DFT results

Cu₄Ag₂Al₉ (space group C2) / mBEEF / density of electronic states g(E) within roughly 0.4 eV on either side of the Fermi level 0.303 states/eV per atom
LuFe₄B (space group P6/mmm), neutral Lu antisite on the Fe site (Lu(Fe)) (12-fold site), 36-atom host supercell / r2SCAN / density of electronic states g(E) within roughly 0.4 eV on either side of the Fermi level 0.519 states/eV per atom / DOS spin polarization near EF -28.20 % / net spin magnetic moment per cell 47.59 μB / largest single-site spin moment (m_max) 2.766 μB
Pt5Cu3 (space group P1), neutral Pt-on-Cu antisite (site 1 of 3), 24-atom cell / PBEsol / density of electronic states g(E) within roughly 0.4 eV on either side of the Fermi level 0.946 states/eV per atom
D019 WIr₃, Ir-site Ni (Ni(Ir)), 1 of 18 replaced / HSE06 / density of electronic states g(E) within roughly 0.4 eV on either side of the Fermi level 0.440 states/eV per atom
Ag₉Ge₂O₈I (space group C2/m) / MS-B86bl / density of electronic states g(E) within roughly 0.4 eV on either side of the Fermi level 0.265 states/eV per atom
hexagonal Co₃N, Co-site Zn (Zn(Co)), 1 of 18 replaced / PBEsol / density of electronic states g(E) within roughly 0.4 eV on either side of the Fermi level 1.195 states/eV per atom / DOS spin polarization near EF -40.19 % / net spin magnetic moment per cell 12.28 μB / largest single-site spin moment (m_max) 0.901 μB
Y₂HfPt₃Si₄ (space group P-4m2), neutral Y vacancy (V(Y)), 30-atom host supercell / r²SCAN+SOC / density of electronic states g(E) within roughly 0.4 eV on either side of the Fermi level 0.373 states/eV per atom
Ta₂Co (space group I4/mcm) / HSE06 / density of electronic states g(E) within roughly 0.4 eV on either side of the Fermi level 0.650 states/eV per atom
fluorite-type CoSi₂ (space group Fm-3m), Si-site Rh (Rh(Si)), 1 of 16 replaced / r2SCAN / density of electronic states g(E) within roughly 0.4 eV on either side of the Fermi level 0.334 states/eV per atom
TiIrGe (space group P-62c), neutral Ge antisite on the Ir site (Ge(Ir)) (10-fold site), 36-atom host supercell / PBEsol / density of electronic states g(E) within roughly 0.4 eV on either side of the Fermi level 0.519 states/eV per atom
Ti₃CuAl₈ (space group Imm2), neutral Ti vacancy (V(Ti)) (site 2 of 3), 24-atom host supercell / MS-PBEl / density of electronic states g(E) within roughly 0.4 eV on either side of the Fermi level 0.474 states/eV per atom
PdPt₂Ni₅ (space group Cmmm) / PBEsol / density of electronic states g(E) within roughly 0.4 eV on either side of the Fermi level 1.541 states/eV per atom / DOS spin polarization near EF -45.42 % / largest single-site spin moment (m_max) 0.697 μB / alloy formation enthalpy from the Cmmm parent compounds Pt₃Ni₅ and Pd₃Ni₅ -8.657 meV per atom
TiAl2 (space group P2/m) / PBEsol / density of electronic states g(E) within roughly 0.4 eV on either side of the Fermi level 0.481 states/eV per atom
V₂Pt₉Au (space group P4/mmm), neutral Pt vacancy (Vac(Pt)) (site 1 of 4), 24-atom host supercell / v2-sregTM / density of electronic states g(E) within roughly 0.4 eV on either side of the Fermi level 0.907 states/eV per atom / DOS spin polarization near EF 27.37 % / largest single-site spin moment (m_max) 0.657 μB
B2 NiMn (space group Pm-3m) / SOGGA / density of electronic states g(E) within roughly 0.4 eV on either side of the Fermi level 0.739 states/eV per atom / DOS spin polarization near EF -45.65 % / largest single-site spin moment (m_max) 3.508 μB
YCuP (space group I4₁md), Y-site La (La(Y)), 1 of 10 replaced / rev-vdW-DF2 / density of electronic states g(E) within roughly 0.4 eV on either side of the Fermi level 0.433 states/eV per atom
Ti4ZnGa11 (space group P4mm), Nb substituting for Ti (site 3 of 4), 12.5% Nb / PBEsol / density of electronic states g(E) within roughly 0.4 eV on either side of the Fermi level 0.304 states/eV per atom
HfTi₄MoN₆ (space group C2/m), neutral N vacancy (V(N)) (next to 2 Hf and 4 Ti), 36-atom host supercell / r2SCAN / density of electronic states g(E) within roughly 0.4 eV on either side of the Fermi level 0.405 states/eV per atom
MgLaRh₄ (space group F-43m) / LAK / density of electronic states g(E) within roughly 0.4 eV on either side of the Fermi level 0.884 states/eV per atom
NiAl₂O₄ (space group I4₁/amd), Al-site Mo (Mo(Al)), 1 of 8 replaced / PBEsol (remark: doubtful) / density of electronic states g(E) within roughly 0.4 eV on either side of the Fermi level 0.374 states/eV per atom / DOS spin polarization near EF -99.72 % / net spin magnetic moment per cell 5 μB / largest single-site spin moment (m_max) 1.443 μB
Ti₅Ta₂Nb (space group Fmm2), neutral Ta antisite on the Nb site (Ta(Nb)), 32-atom host supercell / r²SCAN+SOC / density of electronic states g(E) within roughly 0.4 eV on either side of the Fermi level 1.251 states/eV per atom
Ti₂TaSn (space group P4/mmm), neutral Ta antisite on the Ti site (Ta(Ti)), 32-atom host supercell / LDA / density of electronic states g(E) within roughly 0.4 eV on either side of the Fermi level 0.833 states/eV per atom
TaW₂MoAs₆ (space group Cm), neutral Ta antisite on the As site (Ta(As)) (next to 1 As, 1 Mo, 2 Ta and 1 W), 30-atom host supercell / HISS / density of electronic states g(E) within roughly 0.4 eV on either side of the Fermi level 0.256 states/eV per atom
Ca₂Pt₂In₃Ga (space group Cm) / PBEsol / density of electronic states g(E) within roughly 0.4 eV on either side of the Fermi level 0.412 states/eV per atom